Computed values

Ni substituting for Ru at the Σ5 (210)[001] symmetric tilt grain boundary in CsCl-type RuAl, 2.51 solute atoms per nm² by DFT (r2SCAN) (remark: the solute's site lies off the boundary plane) -> minimum Ni-Al internuclear distance 2.39 angstrom, minimum Ni-Ru internuclear distance 2.79 angstrom, minimum Ni-Ni distance 2.98 angstrom, expansion normal to the boundary relative to the clean boundary -0.04 angstrom
nickel-containing Σ = 3 (111)[1-10] symmetrical tilt (coherent twin) boundary in face-centred cubic Al, replacing Al, 2.89 solute atoms per nm² by DFT (r2SCAN) (remark: the solute's site lies off the boundary plane) -> minimum Ni-Al internuclear distance 2.69 angstrom, expansion normal to the boundary relative to the clean boundary -0.08 angstrom